Calculated properties

When rutile-type ZrO<sub>2</sub> (P4<sub>2</sub>/mnm, no. 136) is calculated with GW (G0W0 from PBE), the theoretical band-gap energy is 5.05 eV. In experiments on ZrO2 (phase not stated), the band gap is 5.8 eV (gate oxide).

When GeWO<sub>5</sub> (Pm, no. 6) (using the SnWO<sub>5</sub> cell parameters) is calculated with GGA-PBEsol (remark: doubtful), the electronic DOS in a window of about ±0.2 eV centered on the Fermi energy is 0.050 states/eV per atom.

We ran MACE-MPA-0 (machine-learned potential) on Pt<sub>2</sub>Ru<sub>2</sub>GeSi<sub>3</sub> (Pm, no. 6) and found that its K<sub>0</sub> is 173 GPa.

We ran GGA-PBEsol on Mn3Fe5 (Cmm2) and found that its longest Mn–X distance (X = first-shell neighbor) is 2.433 Å.

We ran r²SCAN on Hf<sub>3</sub>Zr<sub>3</sub>Al<sub>6</sub>C<sub>10</sub> (P3m1, no. 156) (at a pressure of 10 GPa) and found that its a is 3.287 Å, its c-axis lattice parameter is 27.03 Å, its density is 7.167 g/cm³ and its mean nearest-neighbour (NN) spacing is 2.104 Å.

We ran GGA-PBE on ZrSiO4 (P-4m2) and found that its density is 4.773 g/cm³, its mean nearest-neighbour (NN) spacing is 1.878 Å, its a is 3.326 Å and its average distance from the Si site to its 4 nearest neighbors is 1.806 Å. Experimentally, ZrSiO4 (zircon, I41/amd) has a density of 4670 kg/m³.

When Sr<sub>2</sub>Zn<sub>5</sub>Cd<sub>5</sub> (P-6m2, no. 187) is calculated with PET-OMat-S (machine-learned potential), the elastic constant C<sub>44</sub> is 20.19 GPa.

We ran GLLB-SC on Cs2HgS2 (Pbam) and found that its orientationally averaged effective hole mass (harmonic average) is 3.472 m_e.